Computed values

UMn2 in Fd-3m was studied in r²SCAN, where its mean interband contribution to Im ε between 800 and 2500 nm equals 57.1, its spectrally averaged (700–1350 nm) volume-normalised absorption of a small nanosphere in water equals 2.6 μm² per μm³ and its spectrally averaged (400–700 nm) volume-normalised absorption of a small nanosphere in water equals 10.9 μm² per μm³.